{"formula": "VClBr3", "sg": "Pmn21", "xc": "r2SCAN+D3(BJ)", "d_max from V to its first coordination shell [Å]": 2.282}
{"formula": "ordered W0.5Mo0.5Se0.25S1.75", "sg": "P1", "xc": "r2SCAN+rVV10", "calculated electronic band gap [eV]": 1.07}